Simulation summary

Q: What does DFT-PBEsol give for PdPtSi$_2$ (space group #11) (1 + 1 superlattice)?
A: The mean interatomic distance between palladium and its 10 nearest neighbouring atoms is 2.655 Å and the mean interatomic distance between platinum and its 10 nearest neighbouring atoms is 2.656 Å.